Computed values

Crystal & Symmetry & System & Method & Remark & Substitutional energy [eV] \\
\hline
Ti$_2$In & I4/mmm, #139 & vanadium-for-titanium substitution, 1-in-18 replacement & HSE06 & doubtful: the cells may be in different spin or electronic states, so their differences needn't come from the stated change & -0.90 \\
Ba2IrCu & R3m & Pt substituting for Cu, 1 in 7 & HSE06 & - & -1.01 \\
UNi$_2$Ge$_2$ & I4/mmm, #139 & point defect Nb$_{U}$, 1-in-6 replacement & PBEsol & - & 0.77 \\
AgIn$_2$Po$_3$At & P1, #1 & point defect Zn$_{In}$ (next to 4 Po), 1-in-8 replacement & optB88-vdW & doubtful: it includes the strain energy of another functional's geometry & 0.30 \\